DFT results

Ga$_{2}$Cl$_{6}$ adsorbed on the bare (111) facet of Cu (undissociated, 1.14 molecules/nm²) was studied in r2SCAN+rVV10 (remark: this method missed its lab check; partly dissociated, with a bond stretched by over 18%; at best metastable, as a reacted form is lower in r2SCAN+rVV10), where its E$_{slab}$+ads − E$_{slab}$ − E$_{ads}$,free equals -2.62 eV.